First-principles data

Q: What does r2SCAN + transition-state theory give for interstitial H in amorphous InGaZnO4 (cooled at 3 K/ps) (168-atom sample no. 6) (remark: a learned potential made the glass; the activation energy is too high, to judge by measurements)?
A: The diffusion activation energy of the defect (charge state +1, 100–400 °C) is 1.48 eV and the log₁₀(D₀ / cm² s⁻¹) for charge state +1, 100–400 °C is -0.4.